{"compound": "Cd3MnTe4", "space_group": "I-42m", "method": "r2SCAN", "maximum local magnetic moment [μ_B]": 4.40, "volume magnetization μ0M [T]": 0.00, "energy of the lowest non-ferromagnetic order relative to the ferromagnetic state [meV per magnetic atom]": -7}
{"compound": "GaRuCo2", "space_group": "Fm-3m", "method": "r2SCAN", "maximum local magnetic moment [μ_B]": 1.71, "volume magnetization μ0M [T]": 1.14, "magnitude of the spin polarisation P at the Fermi energy [%]": 46, "energy of the lowest non-ferromagnetic order relative to the ferromagnetic state [meV per magnetic atom]": 127}
{"compound": "MgMn2Sb2", "space_group": "P-3m1", "method": "r2SCAN", "maximum local magnetic moment [μ_B]": 4.18, "volume magnetization μ0M [T]": 0.00, "energy of the lowest non-ferromagnetic order relative to the ferromagnetic state [meV per magnetic atom]": -243}
{"compound": "NiY4S3", "space_group": "Pm-3m", "method": "r2SCAN", "remark": "the magnetic order is undecided", "maximum local magnetic moment [μ_B]": 0.11, "volume magnetization μ0M [T]": 0.08, "magnitude of the spin polarisation P at the Fermi energy [%]": 16}